Simulation summary

chalcopyrite ZnGeSb2, Ga interstitial by a hydrogen-like model (on r²SCAN's band mass) (remark: a hydrogen-like estimate) => donor ionization energy 0.00 eV, deepest defect transition level, from the nearer of the VBM and CBM 0.00 eV
lithium aluminum molybdate (P-1, no. 2) by r²SCAN+rVV10 => interband spacing to the next-higher band at the electron band edge 0.27 eV, minimum VB1–VB2 splitting over states near the VBM 0.00 eV, mh* along the lightest direction 5.59 m₀, maximum eigenvalue of the hole effective-mass tensor 16.57 m₀, splitting between the spin-up and spin-down valence band maxima 0.00 eV, splitting between the top two valence bands at the VBM 0.12 eV
La2Ni3Ge5 (Ibam) by r2SCAN => mean formation energy of a set of vacancies 1.07 eV
(131) NbGaGe surface (Cmcm, no. 63) by r2SCAN (remark: on (131), next to Ga, Ge and Nb) => energy of dissociatively adsorbed N2 with adjacent fragments, using the r²SCAN functional -0.25 eV
WRu2 (I41/amd, no. 141) by r2SCAN => compression modulus 327 GPa
tetragonal chromium monoboride by r2SCAN (remark: the magnetic order is undecided) => maximum local moment m_max 0.45 Bohr magnetons, saturation magnetic polarisation Js 0.00 T, abs(P(EF)) 0.00 %, energy of the lowest non-ferromagnetic order relative to the ferromagnetic state -2 meV per magnetic atom
(10-14) NASICON-type NZP surface by r2SCAN => surface energy 1.01 J/m²
CaEuIn (Pnma, no. 62) by r2SCAN => maximum local moment m_max 7.00 Bohr magnetons, saturation magnetic polarisation Js 0.00 T, abs(P(EF)) 0.00 %, energy of the lowest non-ferromagnetic order relative to the ferromagnetic state -21.1 meV per magnetic atom
Zn2Ti3O8 (P4332, no. 212), vanadium atom occupying a Ti lattice site by r²SCAN, against HSE06's band edges => donor ionization energy 1.78 eV, acceptor energy level EA measured from the top of the valence band 3.48 eV, deepest defect transition level, from the nearer of the VBM and CBM 1.78 eV, defect emission peak energy 1.89 eV, classical barrier for nonradiative carrier capture 1.20 eV
PaRu2Al (Fm-3m, no. 225) by r2SCAN => calculated electronic band gap 0.00 eV
(001) ScPtCd surface (Cmcm, no. 63) by r2SCAN => E_vac − EF 4.03 eV
NiAl3 (Pnma) by r2SCAN => magnetization M 0.00 Bohr magnetons per atom
MoCoAs (Pnma) by r2SCAN => volumetric mass density 9.58 g/cm³, formation energy ΔEcp relative to the most competing phases 94 meV/atom, crystal binding energy relative to isolated atoms 4.53 eV/atom, total DOS at the Fermi energy 0.27 per eV per atom
Sc2AsSe (P63/mmc, no. 194) by PBEsol => atomic volume 19.9 Å^3/atom
bismuth tantalate (Pnna, no. 52), Ti atom occupying a Bi lattice site by r²SCAN, against HSE06's band edges => donor ionization energy 1.35 eV, acceptor energy level EA measured from the top of the valence band 3.84 eV, deepest defect transition level, from the nearer of the VBM and CBM 1.35 eV
TiCrC2 (R-3m, no. 166) by r²SCAN+rVV10 => surface energy γ of the lowest-energy face in its most stable termination 1.76 J/m², work function ϕ of the energetically favoured termination of the easiest-to-form crystal face 4.40 eV